Computed values

| crystal | system | method | remark | result |
|---|---|---|---|---|
| pristine (-111) facet of m-ZrO₂ | F atom (bonded to 2 Zr of the surface) of the adsorbed product of the step WF5* → WF4* + F* (earlier: WF6 dissociates at its bond to F), adsorbate coverage of 0.75 per nm² | r2SCAN ΔSCF on r2SCAN+rVV10 geometries | its lab check passed, but had no case like this; the product may have lower forms | core-level F 1s binding energy (from the vacuum level of the adsorbate-free surface, calibrated to one measured line) 690.06 eV |
| Hf₀.₅Zr₀.₅O₂ (polar orthorhombic, No. 29) doped with Y on 6.25% of cation sites and H on 3.12% of anion sites | σ = 0, Hf₁₅Zr₁₅Y₂O₆₂H₂ SQS (one configuration), homogeneous P reversal through Pbcm, O anions traversing the metal planes | r2SCAN | not checked against measurements | switching barrier 153.3 meV per formula unit; energy of the reversed state relative to the start, with the dopants left in place 1.4 meV per formula unit; spontaneous polarization (half the charge switched along c) 67.3 μC/cm² |
| H interstitial defect near the Si₃N₄–GaN(1-100) interface | 2.2 Å into the GaN from interface 2, bonded to 1 N at charge +1, bonded to 3 Ga at charge -1, Fermi level at the VBM of GaN, against H2 molecules | HSE06 | one site in one model; not checked against measurements | formation energy (charge -1) 4.75 eV |
| the reaction Ir(MeCp)(cod)* + O* → Ir(cyclo[CH2CH2CHCHCH2CHCHCH])(MeCp)* + OH* on Ir(100) | cod: 1,5-cyclooctadiene | harmonic transition-state theory on rev-vdW-DF2 | this method missed its lab check on barriers | log10 of the forward rate constant in s⁻¹ (200 °C, per site at unit coverages) 3.4; log10 of the forward rate constant in s⁻¹ (300 °C, per site at unit coverages) 5.0; log10 of the forward rate constant in s⁻¹ (400 °C, per site at unit coverages) 6.2 |